Compound & Symmetry & Method & Softest optical mode frequency at q = 0 (negative if unstable) [cm^-1] \\
\hline
FeCo3Pt3 & R3m & EAM (force field) & 36.69 \\
CaMnF6 & P312 & GGA-PBEsol & 71.40 \\